DFT results

Calculations on ordered Hf0.5Zr0.5O2 (P-4m2) with G0W0 with spin-orbit coupling yield a calculated energy gap of 6.41 eV.

With DFT (r2SCAN), we obtain for the (010) surface plane of iridium tin antimonide Ir2SnSb (Pmc2_1) a surface formation energy of 1.33 J m⁻².

With DFT (r2SCAN), we obtain for Fe3CoAs4 (Pm) a shear modulus G of 81 GPa and a tensile modulus of 189 GPa.

Calculations on CdCu2SiS4 (010) (Pmn2_1) with DFT (r2SCAN) yield an IP of 5.29 eV.